| Formula | Symmetry | System | Theory | Result |
|---|---|---|---|---|
| monoclinic Mg4Pt3AuGa2 | C2, #5 | (001) in-plane biaxial strain of +2% | WC | DOS near E_F (about ±0.2 eV) 0.316 states/eV per atom; E_strain 7.431 meV atom⁻¹; average in-plane normal stress (+ tensile, − compressive) 3.214 GPa |
| cubic La3AlO | Pm-3m, #221 | - | DFT (r2SCAN) | DOS near E_F (about ±0.2 eV) 0.563 states/eV per atom; unscreened plasma energy averaged over polarisation directions 3.856 eV; bulk resistivity × MFP, directional mean 18.74 10⁻¹⁶ Ω m² |
| GeSeTe | C2/m | - | rVV10 | DOS near E_F (about ±0.2 eV) 0.445 states/eV per atom |
| Y2PtCu | Amm2 | - | DFT (r2SCAN) | DOS near E_F (about ±0.2 eV) 0.593 states/eV per atom; avg. Fermi velocity v_F 4.350 10⁵ m/s |
| LiAl2 | Fm-3m | - | DFT (LDA) | DOS near E_F (about ±0.2 eV) 0.361 states/eV per atom; avg. Fermi velocity v_F 11.07 10⁵ m/s |
| orthorhombic V2TaSn | Cmcm, #63 | (001) in-plane biaxial strain of -2.25% | rev-vdW-DF2 | DOS near E_F (about ±0.2 eV) 0.925 states/eV per atom |
| tetragonal Pd2Cu2InSn | I4mm, #107 | +1.6% biaxial (110) strain at constant perpendicular cell length | vdW-DF-cx | DOS near E_F (about ±0.2 eV) 0.402 states/eV per atom |
| cubic Cu7Te | Fm-3m, #225 | - | DFT (LDA) | DOS near E_F (about ±0.2 eV) 0.380 states/eV per atom |
| tetragonal Rb2PdF5 | P4/mmm, #123 | (100) in-plane biaxial strain of -2.4% | DFT (r2SCAN) | DOS near E_F (about ±0.2 eV) 0.061 states/eV per atom; E_strain 6.443 meV atom⁻¹; average in-plane normal stress (+ tensile, − compressive) -2.355 GPa |
| Pt2CuSi | P4/mmm | on the lattice of Rh2CuSi | DFT (PBEsol) | DOS near E_F (about ±0.2 eV) 0.421 states/eV per atom; avg. Fermi velocity v_F 5.899 10⁵ m/s; unscreened plasma energy averaged over polarisation directions 6.469 eV; Drude plasma frequency for light polarized in the basal plane 6.136 eV; Drude plasma energy ħω_p along the c axis 7.088 eV; bulk resistivity × MFP, directional mean 8.887 10⁻¹⁶ Ω m² |
| BaSrCuZn | R3m | - | r2SCAN+D3(BJ)-ATM | DOS near E_F (about ±0.2 eV) 0.837 states/eV per atom |
| TiMoZnAl | Pmmm | - | optB88-vdW | DOS near E_F (about ±0.2 eV) 0.514 states/eV per atom; avg. Fermi velocity v_F 4.187 10⁵ m/s |
| cubic YZrF6 | Fm-3m, #225 | +1% axial strain in the [110] direction | hybrid DFT (HSE06) | DOS near E_F (about ±0.2 eV) 0.553 states/eV per atom; E_strain -9.483 meV atom⁻¹; uniaxial stress (+ tensile, − compressive) -0.634 GPa |
| hexagonal GeHgSeTe | P-6m2, #187 | - | DFT (LDA) | DOS near E_F (about ±0.2 eV) 0.082 states/eV per atom |
| tetragonal PtCuAgZn | P4mm, #99 | - | WC | DOS near E_F (about ±0.2 eV) 0.276 states/eV per atom; avg. Fermi velocity v_F 9.120 10⁵ m/s |
| trigonal WTiS2Se2 | P3m1, #156 | - | HSE06+D3(BJ) | DOS near E_F (about ±0.2 eV) 0.145 states/eV per atom |
| trigonal W2CuCS2 | P3m1, #156 | - | TPSS | DOS near E_F (about ±0.2 eV) 0.510 states/eV per atom |
| rhombohedral BaPtZn2 | R-3m, #166 | - | TM | DOS near E_F (about ±0.2 eV) 0.567 states/eV per atom; avg. Fermi velocity v_F 4.982 10⁵ m/s |
| cubic Zn2Si | Fm-3m, #225 | - | DFT (r2SCAN) | DOS near E_F (about ±0.2 eV) 0.192 states/eV per atom; avg. Fermi velocity v_F 10.16 10⁵ m/s |
| MnP-type NiSi | Pnma | +4.5% biaxial strain in the (001) plane | optB86b-vdW | DOS near E_F (about ±0.2 eV) 0.260 states/eV per atom; E_strain 37.74 meV atom⁻¹; average in-plane normal stress (+ tensile, − compressive) 10.47 GPa |
| tetragonal Ag3Au2Zn | P4/mmm, #123 | - | LAK | DOS near E_F (about ±0.2 eV) 0.262 states/eV per atom |
| orthorhombic Ti2O | Cmcm, #63 | - | SCAN | DOS near E_F (about ±0.2 eV) 0.378 states/eV per atom |
| trigonal Sc2MnOs2Sn | P-3m1, #164 | - | AM05 | DOS near E_F (about ±0.2 eV) 0.489 states/eV per atom; spin polarization ratio near the Fermi energy -48.77 %; maximum spin magnetic moment on a single atom 3.143 Bohr magnetons |
| V2AlC MAX phase | - | uniaxial [11-20] strain of -3%, laterally clamped | DFT (LDA) | DOS near E_F (about ±0.2 eV) 0.522 states/eV per atom; E_strain 13.23 meV atom⁻¹; uniaxial stress (+ tensile, − compressive) -12.31 GPa |